DFT results

With EAM (force field), we obtain for cubic CoAl (P213, No. 198) a highest zone-center phonon frequency of the computed cell of 331.5 cm-1.
With SevenNet-0+D3(BJ) (machine-learned potential), we obtain for monoclinic RbLiMg3O4 (Cm, No. 8) a G_H of 41.12 GPa, a VRH Young's modulus of 103.4 GPa, a polycrystalline Poisson's ratio ν (Hill average) of 0.257, an aggregate compressional wave velocity V_P of 6.147 km/s, a polycrystalline shear wave velocity of 3.515 km/s and a Debye temperature Θ_D from the average sound velocity of 498.2 K.
With HSEsol, we obtain for tetragonal Ag2CdGeO4 (I-4, No. 82) a theoretical energy band gap of 1.1 eV.
Calculations on CaAg3Ga2 (Cmmm) with vdW-DF2 yield a density of electronic states g(E) within roughly 0.2 eV on either side of the Fermi level of 0.403 states/eV per atom.
With HSE06 hybrid DFT, we obtain for monoclinic AuAg2 (C2/m, No. 12) a cell volume per atom of 18 Å³ per atom.
With HSE06+D3(BJ), we obtain for monoclinic V3S2Se3Te (Cm, No. 8) a net magnetization of 0.3 μ_B/atom.
Calculations on tetragonal MgLa2GaN (P4/mmm, No. 123) with HSE06 hybrid DFT yield a theoretical energy band gap of 0.0 eV.
With r2SCAN+D3(BJ), we obtain for CuAgAl2C2O2Cl8 (P1) (+0.75% uniaxial strain along [010]) a frequency of the lowest Γ-point optical mode (negative values denote imaginary frequencies) of 28.31 cm-1.
With r2SCAN meta-GGA, we obtain for tetragonal Al2SSe2 (I41md, No. 109) an orientationally averaged electronic relative permittivity ε_r,∞ of 4.296, a direction-averaged n(0) of 2.073 and a birefringence (n_e − n_o) of -0.025.
With r2SCAN meta-GGA, we obtain for tetragonal Mg2AgGaTe4 (I-42m, No. 121) (ε_[001] = +4.5%, uniaxial) (remark: without LO-TO splitting) a highest phonon wavenumber at q = 0 (without LO–TO splitting) of 262 cm-1.
Calculations on BaAgSiGe2 (I4mm) with HSE06 hybrid DFT yield a density of electronic states g(E) within roughly 0.2 eV on either side of the Fermi level of 0.193 states/eV per atom.
With HSE06 hybrid DFT, we obtain for monoclinic RaCaBr4 (C2/m, No. 12) a theoretical energy band gap of 5.0 eV.